Computed values

crystal  space group  theory  result  experiment
Ba2H4Pd  No. 139  DFT-r2SCAN  density 5.52 g/cm³; energy above competing phases 105 meV/atom; cohesive energy 3.03 eV/atom; states at Fermi level 0.26 per eV per atom  -
Na4Al3Si3O12Cl  P-43n  DFT-r2SCAN  formation energy -2.92 eV/atom  formation enthalpy -13458 kJ/mol for Na8Al6Si6O24Cl2, or -3.0322 eV/atom (sodalite, 298.15 K)